Calculated properties

PBEsol gives Zr4TiZn in P4/mmm a heat of formation of -0.06 eV atom⁻¹.
HSE06 gives MgCdGe2P3As in P1 an avg. distance from Mg to its 4 NNs of 2.553 Å.
r2SCAN gives rhombohedral HfNbBN in R3m, rhombohedral a phonon-limited in-plane resistivity ρab at 300 K of 29.79 micro-ohm cm, an e-ph resistivity at 300 K (I ∥ c) of 32.21 micro-ohm cm, an electron-phonon coupling parameter of 0.803 and an electron mean free path (EMFP) at 300 K of 3.653 nm.
PBEsol gives cubic LiLaPtSn in F-43m, cubic a volume of 20.4 Å3/atom.